Simulation summary

[r²SCAN+rVV10] rock salt potassium bromide: bulk elastic modulus = 18 GPa; vs experimental value: bulk modulus 14.64 GPa (rocksalt, 298 K, isothermal, from compiled elastic constants)
[HSE] AuFHg₂S₂ in P2₁, monoclinic: theoretical Eg = 3.0 eV